At the PBE level, a freestanding sheet of ordered W0.5Mo0.5O3 (Pm) (number of layers: 1) (remark: doubtful) shows a CBM depth below vacuum of 7.12 eV.
According to PBEsol, the (100) surface of CaGe2Zn2 (P4/nmm) (8.5 Å thick film) has a calculated energy band gap of 0.00 eV.
According to PBE, HfNbO9Sr3Ta (Amm2) (remark: doubtful: it includes the strain energy of another functional's geometry) has a heat of formation of -3.05 eV atom⁻¹.
According to LDA, the (010) surface of SnGeSi (Cm) (8.4 Å film, hydrogen-capped) has a CBM depth below vacuum of 3.72 eV.